Computed values

When a substitutional Br impurity at the O site in tetragonal barium titanium oxide in P4mm, No. 99 (Wyckoff 1b site, 2-fold coordinated by Ti, mean neighbour distance 2.05 Å) is calculated with DD-RSH-CAM (remark: the perfect host is probably unstable at 0 K), the Br–Ti nearest-neighbour bond length for charge +1 is 2.45 angstrom, the magnitude of the Br displacement from its lattice site for defect charge +1 is 0.11 angstrom, the Br–Ti nearest-neighbour bond length for charge 0 is 2.44 angstrom and the magnitude of the Br displacement from its lattice site for defect charge 0 is 0.12 angstrom.

We ran HSE06 ΔSCF on r²SCAN+rVV10 geometries on a surface O atom (bonded to 3 Cu, and to Hf of the adsorbate; 0.1 Å above the adsorbate-free surface's top heavy atom) beside intact adsorbed HfCp(NMe2)3 on clean Cu$_{2}$O(111) surface (at a coverage of 0.81/nm²) (remark: its lab check passed, but had no case like this; another termination may be more stable; the surface is metastable, as it has a lower form; partly dissociated, with a bond stretched by over 18%) and found that its O 1s binding energy (referenced to the vacuum level of the adsorbate-free surface, calibrated to one measured line) is 536.07 eV and its XPS chemical shift of O 1s from the substrate component is 0.39 eV.

We ran r²SCAN on a Ga atom (with a share of the trapped electrons; neighbours O at 1.92, 1.92 and 1.99 Å; nearest metal Zn at 2.44 Å; 1.73 Å from the defect) at an O vacancy holding one H (charge -1; as H on metal; the missing O was bonded to 2 In and 1 Ga; nearest metals Zn at 1.6 Å, Ga at 1.7 Å, In at 2.3 Å, In at 2.5 Å and In at 3.7 Å) in amorphous 1:2:1 indium-gallium-zinc oxide (remark: not checked against measurements; a learned potential made the glass; metals trap two of the electrons, and in HSE06 such forms are almost never as stable as charge +1; without the cell's charged background, about 0.2 eV higher per unit of positive charge; with the core hole its sign may differ) and found that its initial-state Ga 1s core-level shift (CLS) from the mean Ga binding energy in the defect-free film is -0.22 eV and its change in the atom's initial-state Ga 1s binding energy on introducing the defect is -0.12 eV.

We ran detailed balance with unit sticking on rev-vdW-DF2 on POF$_{3}$(ads) on Rh(100) (remark: this method missed its lab check on binding energies) and found that its log10(k$_{des}$/s⁻¹) at 200 °C is 8.3, its log10(k$_{des}$/s⁻¹) at 300 °C is 9.7 and its log10(k$_{des}$/s⁻¹) at 400 °C is 10.7.

When interstitial H in amorphous In-Ga-Sn-Zn oxide (In:Ga:Sn:Zn = 2:1:1:2) is calculated with r²SCAN (remark: a learned potential made the glass; not checked against measurements; the RPA puts such levels lower in energy), the SD over sites of the (+1/-1) CTL (hydridic H only at q = -1) is 0.16 eV.

We ran HSE06-D3(BJ) on r²SCAN+rVV10 geometries on a bilayer of α-In2Se3-type In2Te3 (fourfold side down) sliding from AbBcA BcCaB to AbBcA CaAbC stacking (sites lettered from the bottom, anions in capitals) (remark: not checked against measurements; a layer's own planes slip at some shifts, so it may keep its form only by symmetry) and found that its change in electrostatic potential difference across the slab (vacuum above minus vacuum below) is -10.4 mV and its switchable 2D polarization (half the absolute change in out-of-plane dipole moment per unit area) is 0.046 pC/m.

When an O atom (bonded to 2 Ge of the surface) of adsorbed atomic O on unpassivated germanium (100) in the p(2×2) tilted-dimer structure (at a coverage of 0.78/nm²) is calculated with HSE06 ΔSCF on r²SCAN+rVV10 geometries (remark: not checked against measurements; a bond of the surface opens), the O 1s binding energy shift relative to O bonded to 2 H in gas-phase H$_{2}$O is -5.24 eV.

We ran r²SCAN on r²SCAN+rVV10 geometries on a C atom (bonded to 3 H and Ga; one of 2 alike) of intact adsorbed GaMe3 on pristine (001) facet of m-HfO$_{2}$ (at a coverage of 0.95/nm²) (remark: the surface is metastable, as it has a lower form) and found that its initial-state Bader charge of C (no core hole) is -0.41 e, its C Bader charge (core-hole state, incl. hole charge) is -1.23 e and its gain in QTAIM electron population of the adsorbate due to the core hole (exaggerates the charge transfer) is 0.14.

When orthorhombic Pmc2₁ MgZnO$_{2}$ with W at 1.3×10²¹ cm⁻³ on 6.25% of Zn sites (ordered alloy, periodic array of neutral dopants, at the undoped r2SCAN lattice, site symmetry 1, no spin-orbit coupling) is calculated with TASK on r²SCAN geometries (remark: not checked against measurements; another form is close in energy, and other methods may prefer it; the conduction band edge is ill-defined), the majority-spin energy shift due to doping of the lowest-lying state of the split conduction band bottom is -2.016 eV, the fraction of the majority-spin conduction-band-edge spectral weight in the lowest of its split levels is 14 %, the 2nd-lowest majority-spin CBM sublevel shift (doped minus undoped) is -1.881 eV, the percentage spectral weight of the second-lowest split CBM level, majority-spin channel is 8 %, the doping-induced shift of the third-lowest level into which the conduction band edge splits, majority spin is 0.453 eV and the percentage spectral weight of the third-lowest split CBM level, majority-spin channel is 67 %.

When a lone Zn adatom at a square-microfaceted A step on Co(0001) is calculated with transition-state theory on r²SCAN+rVV10 with RPBE's prefactor (remark: this method missed its lab check on barriers; the prefactor is assumed, and may be tenfold off), the step-edge exchange rate per path for adatom descent at 25 °C is 1600 s⁻¹, the step-edge exchange rate per path for adatom descent at 100 °C is 96000 s⁻¹, the step-edge exchange rate per path for adatom descent at 250 °C is 1e+07 s⁻¹ and the step-edge exchange rate per path for adatom descent at 400 °C is 1.4e+08 s⁻¹.

When the breaking of the silicon-silicon bond in SiF$_{3}$-Si(OH)$_{3}$ (a molecular model of silicon) by HF under aqueous conditions (3 additional explicit H₂O, etchant at 1 mol L⁻¹, associative reaction path) is calculated with LC-ωPBE-D3(BJ)/SMD//B3LYP-D4 (remark: this method missed its lab check), the G$_{rel}$ of the reactant complex (RC) at 25 °C, with the infinitely separated reactants set to zero is 23.1 kJ/mol, the Gibbs energy of the first transition state relative to the separated reactants (Si-F forms, Si-O forms and H transfer, 25 °C) is 50.9 kJ/mol, the free energy of intermediate 1 (adduct) at 25 °C with respect to the separated reactants is 21.3 kJ/mol, the ΔG(separated reactants → TS2) at 25 °C (H transfer with Si–Si bond breaking) is 109.2 kJ/mol, the ΔG of the second intermediate vs. separated reactants (bond broken, new group bound to the center, 25 °C) is 91.2 kJ/mol and the product-complex free energy at 25 °C, referenced to the free reactants is -110.2 kJ/mol.

We ran LDA on zinc blende GaN co-doped with 4.17% Zn and 4.17% Sn on the cation sites (unstressed, disorder represented by a single Ga$_{44}$Zn$_{2}$Sn$_{2}$N$_{48}$ quasirandom cell) (remark: not checked against measurements) and found that its relative energy (wurtzite phase = 0) is 17.6 meV per formula unit.